Cs2Mn3S4 in Ibam was studied in r²SCAN, where its critical temperature for antiferromagnetic order equals 184 K and its TMF equals 1030 K.

Within r2SCAN+SOC, YCoRu in Imma, No. 74 is found to have an orbital moment per Co atom (M ∥ a) of 0.079 μB.

The aluminum interstitial in anatase TiO2 in I4_1/amd, No. 141 (at the chemical potential limit most favorable to the defect) was studied in r2SCAN with HSE06 band edges (remark: further charges may be stable), where its defect formation energy at the valence band maximum (q = 0) equals 0.73 eV.

BaCuTiSe3 in Cmcm, No. 63 was studied in r²SCAN, where its avg. spin mag. moment per Ti (own + induced) equals 1 μB.

SrIr3Si2 in P6/mmm was studied in r²SCAN, where its daylight transmittance of a 10 nm film equals 31 %.

Within r2SCAN+SOC, Fe2CoSi in Immm, No. 71 is found to have a magnetic anisotropy energy density of 0.48 MJ/m³, a magnetocrystalline anisotropy energy of 0.044 meV per magnetic atom, an anisotropy field Ba of 0.73 T, a κ (magnetic hardness) of 0.47 and a BH_max limit of 533 kJ/m³.

Within r²SCAN, the 193Ir Mössbauer spectrum of La4Mg3Ir2 in P2/m is found to have an Ir Mössbauer ΔEQ of 4.48 mm/s, a Vzz at the Ir nucleus of 26.2 ×10²¹ V/m² and an electric field gradient asymmetry η at the iridium nucleus of 0.82.

BeAl2SiN4 in I-42m, No. 121 was studied in r²SCAN, where its powder d_eff equals 0.54 pm/V, its largest nonlinear optical coefficient d with fundamental and second harmonic polarised in the same direction equals 0.74 pm/V and its Miller's ratio equals 0.015 pm/V.